First-principles data

compound & method & remark & log10 of the forward rate constant in s⁻¹ (200 °C) & log10 of the forward rate constant in s⁻¹ (300 °C) & log10 of the forward rate constant in s⁻¹ (400 °C) & log10 of the backward rate constant in s⁻¹ (300 °C, per site at unit coverages) & log10 of the reaction probability per collision from the gas (300 °C) \\
\hline
decomposition of SiCl₃N(CH₃)₂* into SiCl₂N(CH₃)₂* and Cl* over Ni/Si-terminated NiSi(010) (lattice constants ordered b < a < c) & harmonic transition-state theory on r²SCAN+rVV10//rev-vdW-DF2 & the same calculation in rev-vdW-DF2 missed its lab check on barriers & 10.4 & 10.5 & 10.6 & -2.6 & -0.6 \\